First-principles data

Calculations on Rb3BiSe4 in I-43m, No. 217 with LDA (remark: doubtful) yield a harmonic average of the effective mass of holes over crystal directions of 1.544 mₑ.

Calculations on NaBiZr2O6 in R3, No. 146 with GGA-PBEsol yield a harmonic average of the effective mass of holes over crystal directions of 2.891 mₑ, a Hill-averaged shear modulus G_H of 61.66 GPa, a VRH Young's modulus of 156.9 GPa, a c11 of 218.8 GPa and a c12 of 93.07 GPa.

Calculations on MgBeZn4S6 in P3m1, No. 156 with PBEsol+U yield a harmonic average of the effective mass of holes over crystal directions of 0.587 mₑ.

Calculations on Au2HgCl3I in P1, No. 1 with GGA-PBEsol (remark: doubtful: it relaxed to a cell whose proportions differ from the given one's by over 8%) yield a harmonic average of the effective mass of holes over crystal directions of 2.104 mₑ, a Hill-averaged shear modulus G_H of 2.91 GPa, a VRH Young's modulus of 7.51 GPa, a ν (Hill average) of 0.292 and a polycrystalline longitudinal sound velocity of 1.217 km/s.

Calculations on LaAlSeS in Pm, No. 6 with r²SCAN (remark: doubtful) yield a harmonic average of the effective mass of holes over crystal directions of 1.105 mₑ.

Calculations on GaAlB2As4 in Amm2, No. 38 with GGA-PBEsol yield a harmonic average of the effective mass of holes over crystal directions of 0.187 mₑ, a Hill-averaged shear modulus G_H of 64.13 GPa, a VRH Young's modulus of 157.3 GPa, a ν (Hill average) of 0.227 and a Vickers hardness predicted by an empirical model of 9.683 GPa.

With r²SCAN, we obtain for AuAlS2 in P6_3/mmc, No. 194 a harmonic average of the effective mass of holes over crystal directions of 0.632 mₑ.

With mTASK, we obtain for YInO3 in R3c, No. 161 (remark: doubtful) a harmonic average of the effective mass of holes over crystal directions of 1.993 mₑ.

Calculations on Sr4PbTe4Se in Cm, No. 8 with GGA-PBEsol (remark: doubtful) yield a harmonic average of the effective mass of holes over crystal directions of 0.297 mₑ.

With r²SCAN, we obtain for BaSrZn2O2S2 in P3m1 a harmonic average of the effective mass of holes over crystal directions of 1.464 mₑ.

With vdW-DF3-opt1, we obtain for MgHg2Zn3Te6 in P3m1, No. 156 (remark: doubtful: the gap is so narrow that the bands may be inverted) a harmonic average of the effective mass of holes over crystal directions of 0.092 mₑ.

With PBEsol+D3, we obtain for LiLaSe2 in R-3m, No. 166 a harmonic average of the effective mass of holes over crystal directions of 0.694 mₑ.

With SCAN+rVV10, we obtain for RbAg2RhF6 in R-3 a harmonic average of the effective mass of holes over crystal directions of 6.787 mₑ.

Calculations on LuGe2NbO8 in I-4, No. 82 with r²SCAN (remark: doubtful) yield a harmonic average of the effective mass of holes over crystal directions of 1.601 mₑ.

Calculations on K2O in Pnma, No. 62 with r²SCAN yield a harmonic average of the effective mass of holes over crystal directions of 3.240 mₑ.

Calculations on KH4WNS4 in I-4, No. 82 with rVV10 (remark: doubtful) yield a harmonic average of the effective mass of holes over crystal directions of 2.484 mₑ.